Simulation summary

Crystal, System, Functional, Remark, Initial-state ΔBE(In 1s) vs. the In mean in the defect-free film [eV], Initial-state In 1s core-level binding energy shift relative to the same atom in the defect-free structure [eV]
underdense amorphous InGaZnO4 of density 4.75 g/cm³, "In atom (bonded to 5 O; 3.69 Å from the defect) at an O vacancy (charge +2; the missing O was bonded to 1 In, 1 Ga and 1 Zn; nearest metals Ga at 2.1 Å, In at 2.5 Å, Zn at 2.5 Å, In at 3.3 Å and Ga at 3.4 Å)", DFT-r2SCAN, "not checked against measurements; a learned potential made the glass; without the cell's charged background, about 0.2 eV higher per unit of positive charge; with the core hole its sign may differ", 0.00, 0.23